Simulation summary

At the LAK level, triclinic Ag$_{2}$Al$_{2}$Se$_{2}$TeS in No. 1 shows an E$_{mix}$ (ref. AgAlSeTe and AgAlSeS, both Cc) of 10.61 meV atom⁻¹.